According to r²SCAN+rVV10, the coincidence interface of W(110) with N-terminated TiN(111) (14:13 supercell match, relative rotation 0.8°, with the strain (0.8% and -2.2%) applied to TiN) (remark: the same calculation in r2SCAN missed its lab check; an idealized interface) has a work of adhesion per unit area of 5.35 J/m² and a W_sep, each face keeping its interfacial atoms of 5.69 J/m².
At the transition-state theory on r²SCAN+rVV10 level, (1,3-cyclohexadiene)(p-cymene)ruthenium adsorbed on amorphous TiO2 with 4.1 OH/nm² (A = 1.46 nm², P = 10 Pa) (remark: not checked against measurements; one patch of a glass that a learned potential made) shows a log10 θeq of the intact molecule at 250 °C, neglecting reactions of -3.3.
According to rev-vdW-DF2, a parallel bilayer of WS2 midway between AbA BcB and AbA CaC stacking (sites lettered from the bottom, anions in capitals) (remark: not checked against measurements; sensitive to the choice of valence shells) has a total energy referenced to the AbA BcB-stacked structure of 15.34 meV per unit cell and a perpendicular distance between facing atomic planes of neighbouring layers of 3.164 Å.
At the CCSD(T)//ωB97X-D3(BJ) level, the gas-phase dissociative electron attachment e⁻ + BCl(OiPr) → B(OiPr) + Cl⁻ (remark: not checked against measurements) shows a 0 K thermochemical limit for the reaction of -0.48 eV.
At the rev-vdW-DF2 level, TiBr* + H* → Ti* + HBr* on the aluminum-terminated (110) surface of Al3Ti (remark: the saddle is mainly another motion than the bond's breaking) shows a Ti–Br distance in the transition state, breaking bond of 4.52 Å, a Br-H bond length in the transition state (forming bond) of 1.47 Å, a magnitude of the imaginary frequency at the transition state in the rigid-slab approximation of 102 cm⁻¹, a net Bader charge of the adsorbate at the transition state of 0.50 e and a ΔZPE‡ (forward) of -0.04 eV.
At the HSE06 on r²SCAN geometries level, Ru dissolved interstitially in a-SiCN:H with 21% H (q = +4 e, Fermi level in mid-gap, arithmetic mean over the global-minimum sites of the cells) (remark: not checked against measurements; the glass is a bond-switching model; an electronic state is unsure; the guest binds to a flaw of the glass in some cells; the glass settled further in some cells; charge or spin leaves the guest in some cells) shows a solution energy relative to a free Ru atom of 2.29 eV.
At the r²SCAN with HSE06 band edges level, Au(Si) in beta-SiC (optimal growth conditions for doping, Au at 0 eV and Si at -0.59 eV on a chemical-potential scale where the pure elements are 0) (remark: an unsure finite-size correction; not checked against measurements) shows a defect formation energy at the valence band maximum (q = -3) of 12.96 eV.
According to PBEsol on HSE06 geometries, an O vacancy with added H (charge +1; 0.3 Å into the amorphous Al2O3 from the interface; nearest its centre are H at 0.0 Å, Si at 1.5 Å and O at 2.5 Å) in a stack of amorphous Al2O3 on an amorphous SiO2 substrate (remark: atoms' shifts narrowly missed their lab check; one small model of the interface; includes a wider rearrangement of the stack) has an initial-state Si 2p binding energy shift due to the defect, for a single atom 1.5 Å from the defect centre of 0.67 eV, an initial-state contribution to the defect-induced O 1s binding-energy shift ΔEB of an individual atom 2.5 Å from the defect center (algebraically lower of 2 distinct shifts at that distance) of 0.51 eV, a defect-induced chemical shift of the oxygen 1s binding energy (initial state, one atom, higher-valued of 2 environments at 2.5 Å from the defect centre) of 0.99 eV, an initial-state O 1s binding energy shift due to the defect, for a single atom 2.6 Å from the defect centre of 0.59 eV, a defect-induced initial-state O 1s binding-energy shift averaged over 2 atoms 2.7 Å from the defect center of 0.49 eV and an initial-state O 1s binding energy shift due to the defect, for a single atom 2.8 Å from the defect centre of 0.62 eV.
At the r2SCAN meta-GGA level, F_O in amorphous In-Ga-Zn-O (In:Ga:Zn = 10:1:1) (charge -1, as a fluoride ion, with two electrons trapped near it, with F bonded to In at 2.31 Å, In at 2.32 Å, In at 2.34 Å) (remark: a learned potential made the glass; the ion has left its site, so it's more like an interstitial near a neutral vacancy; in a larger cell the conduction band may take its electrons) shows a wavenumber of the highest harmonic normal mode of the defect in a frozen host of 298 cm⁻¹ and an AIM charge q(F) of that atom of -0.82 e.
According to harmonic transition-state theory on optB88-vdW//rev-vdW-DF2, the reaction CH3CNHCH3* → CH3CNHCH2* + H* on Ru(10-15) (remark: the same calculation in rev-vdW-DF2 missed its lab check on barriers) has a log10(k1/s⁻¹), forward step, T = 200 °C of 6.1, a log10(k1/s⁻¹), forward step, T = 300 °C of 7.1, a log10(k1/s⁻¹), forward step, T = 400 °C of 7.9 and a log10(k_rev/s⁻¹) at 300 °C, per site at unit coverages of 4.6.
At the PBE0-D3(BJ) level, the gas-phase reaction P(NMe2)3 → PH(NMe2)2 + MeN=CH2 (remark: not checked against measurements) shows a single-step barrier height in enthalpy at 298 K of 252.2 kJ mol⁻¹ and a STS − S_reactants at 298 K and 1 bar, single step of 5 J/(mol K).
According to harmonic transition-state theory on RPBE//rev-vdW-DF2, SiClF(ads) → SiCl(ads) + F(ads) on TiSi2(111) (C54 phase, Si termination, Si precoverage 17.6 nm⁻²) (1.36 nm² surface supercell) (remark: the surface itself rearranges; the layer rearranges into a lower form than its reference; an adsorbed state may be short-lived; the layer has a lower arrangement that the search missed; the search may have missed a lower arrangement of the layer) has a log10(k_rev/s⁻¹) at 300 °C, per site at unit coverages of 5.8.
According to r²SCAN+rVV10, a parallel-aligned InSe homobilayer with AbbA-BccB stacking order (compressed along the stacking direction at 1 GPa, stacking written bottom first, anions in caps) (remark: not checked against measurements) has a computed energy band gap of 1.45 eV.
At the LAK + Boltzmann transport with a constant mean free path level, the Hf-Ni compound Hf9Ni11 in I4/m (r2SCAN lattice parameters and atomic positions) (remark: the same calculation in r2SCAN missed its lab check) shows an ordinary low-field Hall coefficient RH for B ∥ a at 295 K (negative for electrons) of 0.600 ×10⁻¹⁰ m³/C, a weak-field ordinary Hall constant at 295 K for a c-axis field (positive if hole-like) of 8.67 ×10⁻¹⁰ m³/C and an ordinary Hall coefficient R0 in the weak-field limit at 295 K, averaged over directions (negative for electron-like carriers) of 3.29 ×10⁻¹⁰ m³/C.
At the HSE06 ΔSCF level, a Si atom (bonded to 3 O at 1.63 to 1.64 Å and 1 Si at 2.27 Å; 1.1 Å from the defect's centre; 0.3 Å into the Si0.75Ge0.25 from the interface) at a regular Si-Si bond (charge 0; 1.4 Å into the Si0.75Ge0.25 from the interface) in a stack of SiO2 on Si0.75Ge0.25(001) strained to Si (remark: atoms' shifts narrowly missed their lab check; one small model of the interface; the alloy is an ordered stand-in; atoms move off their sites; the frozen core made Si's shifts 12% too large in test molecules) shows a Si 2p core-level shift relative to the same atom in the defect-free structure of 1.14 eV.
According to HISS, the V(O)-Al(Zn) associate in InGaZnO4 (indium gallium zinc oxide) in P2/m (ordered-cation cell, O site, neighbours 2 Ga + 2 Zn, d_avg = 2.03 Å, M = 1 μB (q = +2), M = 0 μB (q = +1), metastable at q = +2) (remark: one charge is never the lowest (negative U); the pair isn't bound at some charges; such values missed their lab check) has a luminescence band width at 0 K for capture of a hole by the defect with charge +1 of 0.47 eV.
According to ωB97M-V//ωB97X-D3(BJ), gaseous Ti(NH2) (name: amidotitanium) (remark: not checked against measurements) has a first vertical ionization energy of 6.18 eV, an AIE of 6.16 eV, a vertical electron affinity EA_v of 0.68 eV, an adiabatic electron affinity of 0.73 eV and an anion vertical detachment energy of 0.73 eV.
At the r²SCAN+rVV10 level, La–Sc co-doped polar o-phase HfO2 (Pca2_1) with La on 6.25% and Sc on 6.25% of cation sites, compensated by vacancies on 3.12% of O sites (cell and ions relaxed to zero stress, single Hf28La2Sc2O62 SQS cell) shows an effective number of nearest neighbors of O of 3.3 and an average first-shell bond length of O of 2.132 Å.
At the HSE06 ΔSCF on r²SCAN geometries level, an In atom (neighbours O at 2.09, 2.23, 2.24, 2.34 and 2.58 Å; H at 1.83 Å; nearest metal In at 3.19 Å; 1.83 Å from the defect) at an O vacancy holding one H (charge -1; as H on metal; the missing O was bonded to 3 In; nearest metals In at 1.4 Å, In at 1.9 Å, In at 2.3 Å, In at 3.1 Å and In at 3.8 Å) in In2O3 in the amorphous state (remark: not checked against measurements; a learned potential made the glass; metals trap two of the electrons, and in HSE06 such forms are almost never as stable as charge +1; without the cell's charged background, about 0.2 eV higher per unit of positive charge) shows a ΔBE(In 3d) relative to the In mean in the defect-free film of 0.16 eV.
According to B2GP-PLYP-D3(BJ)//ωB97X-D3(BJ), F⁻ formation from gaseous GeFI3 by electron-induced ion-pair dissociation, leaving GeI3⁺ (remark: not checked against measurements) has a 0 K thermochemical limit for the reaction of 8.92 eV.
According to harmonic transition-state theory on RPBE//rev-vdW-DF2, the reaction Al(CH3)3Cl* → Al(CH3)2Cl* + CH3* on Co(0001) (remark: a bond is so stretched that an adsorbate may be little more than its pieces; a reactant or product has no intact minimum) has a log10(k1/s⁻¹), forward step, T = 200 °C of 12.3, a log10(k1/s⁻¹), forward step, T = 300 °C of 12.3 and a log10(k1/s⁻¹), forward step, T = 400 °C of 12.3.
At the rev-vdW-DF2//r²SCAN+rVV10 level, the reaction [I]* + HfCp(NMe2)3 → NMe2* + [I]Hf(C5H5)(NMe2)2 (HfCp(NMe2)3 = (cyclopentadienyl)tris(dimethylamido)hafnium) at a full inhibitor layer of iodoethane (bound by EtI → C2H4* + I* + ½ H2; 2.7 per nm²) on pristine W(110) (1.48 nm² surface unit cell) (remark: not checked against measurements) shows a transition-state energy relative to the separated reactants of 1.22 eV, a transition-state energy relative to the adsorbed state of 1.87 eV, an E(adsorbed products) − E(separated reactants) of -0.01 eV and a ΔE_rxn (separated reactants → separated products) of 0.32 eV.
At the r²SCAN ΔSCF on r²SCAN+rVV10 geometries level, a C atom (in C12H15HfO; bonded to 3 H and C; one of 2 alike) of the adsorbed product of the step O-Hf(MeCp)2(OMe)* + H2O + H2O → O-Hf(MeCp)2(OH)* + MeOH + H2O (earlier: Hf(MeCp)2Me(OMe) binds at O-H and loses Me as CH4) on (101) face of alpha-cristobalite SiO2 carrying 4.9 hydroxyls per square nanometre as single silanols (θ = 0.61 nm⁻²) (remark: not checked against measurements; the product may have lower forms) shows a core-level C 1s binding-energy shift (relative to C bonded to 3 H and C in gaseous Hf(MeCp)2Me(OMe)) of 0.25 eV, an initial-state part of the C 1s shift (relative to C bonded to 3 H and C in gaseous Hf(MeCp)2Me(OMe)) of 0.76 eV and a final-state (screening) part of the C 1s shift (relative to C bonded to 3 H and C in gaseous Hf(MeCp)2Me(OMe)) of -0.51 eV.
At the DFT (PBEsol) level, interstitial N in Ta in Im-3m (in the lowest form on its migration path) (remark: this method missed its lab check) shows a relaxation volume of 6.5 Å3.
At the transition-state theory on RPBE with r²SCAN+rVV10's prefactor level, a single Cu adatom on one layer of pseudomorphic Cu on Ir(111) (remark: not checked against measurements; the added element's arrangement is assumed) shows a per-path rate constant for hopping in the lowest-barrier direction at 25 °C of 6.7e+10 s⁻¹.
According to B2GP-PLYP-D3(BJ)//ωB97X-D3(BJ), the reaction CF3CHFCHF2(g) → CF3CHFCHF(g) + F(g) (parent molecule: 1,1,1,2,3,3-hexafluoropropane) (remark: not checked against measurements) has a D_0 of 4.88 eV.
According to scalar-relativistic r²SCAN, a free pair of neutral cadmium and antimony atoms (pair energy minus the sum of the isolated-atom energies, lowest state found) (remark: not checked against measurements) has an interatomic potential at 0.35 Å of 9158.8 eV, an interatomic potential at 0.4 Å of 6356.7 eV, an interatomic potential at 0.45 Å of 4616.7 eV, an interatomic potential at 0.5 Å of 3439.4 eV, an interatomic potential at 0.6 Å of 1957.2 eV and an interatomic potential at 0.7 Å of 1132.1 eV.
At the r²SCAN+rVV10 level, the band of the bend of OH bonded to two Hf (the higher in wavenumber of 2 such; 3 modes per cell) on hydroxylated monoclinic HfO2(-111) slab carrying 2.3 bridging and 2.3 terminal OH groups per square nanometer (1.3 nm² supercell) (remark: such values missed their lab check in r2SCAN+rVV10) shows an intensity-weighted band center in the harmonic approximation of 1088 cm⁻¹ and a harmonic frequency with H replaced by D of 789 cm⁻¹.
According to r²SCAN+rVV10, a surface Cu atom (bonded to 9 Cu, and to Cl and Al of the adsorbate; 0.1 Å above the adsorbate-free surface's top heavy atom) beside intact adsorbed AlMe2Cl on bare Cu(111) surface (θ = 1.14 nm⁻²) has a smallest bond length d(Cu–Cu) of 2.53 Å, a maximum bond distance r_max(Cu–Cu) of 2.56 Å, a Cu–Cl bond length to the adsorbate of 2.39 Å and a Cu–Al bond length to the adsorbate of 2.80 Å.
At the HSE06 on r²SCAN geometries level, an O atom (bonded to 3 In and 1 Ga; 3.78 Å from the defect) at an O vacancy (charge +2; the missing O was bonded to 3 In; nearest metals In at 2.3 Å, In at 2.4 Å, In at 2.5 Å, In at 2.8 Å and Ga at 3.7 Å) in amorphous In-Ga-O with In:Ga = 3:1 (remark: such values missed their lab check; a learned potential made the glass) shows a C_Q(¹⁷O) of 1.53 MHz.
At the HSE06 on r²SCAN geometries level, an added Al atom in a-SnO2 (net charge +3, mean of the cells) (remark: not checked against measurements; a learned potential made the glass; a lower path may be missing) shows a barrier to diffuse 10 Å from its lowest-energy site of 3.00 eV.
According to transition-state theory with Eckart tunneling on PW6B95-D3(BJ)//ωB97X-D3(BJ) (ωB97X-V for some structures), the gas-phase reaction MoOF4 + SiH(OSiH3)3 → MoH(O)F3 + SiF(OSiH3)3 (second reactant: a molecular model of a hydride; surface modeled: silica) (remark: not checked against measurements; part of the path wasn't followed, so the barrier may be higher) has a common logarithm of the high-pressure limiting rate coefficient in cm³ molecule⁻¹ s⁻¹ at 100 °C of -23.5, a common logarithm of the high-pressure limiting rate coefficient in cm³ molecule⁻¹ s⁻¹ at 200 °C of -21.8, a common logarithm of the high-pressure limiting rate coefficient in cm³ molecule⁻¹ s⁻¹ at 300 °C of -20.6 and a common logarithm of the high-pressure limiting rate coefficient in cm³ molecule⁻¹ s⁻¹ at 400 °C of -19.8.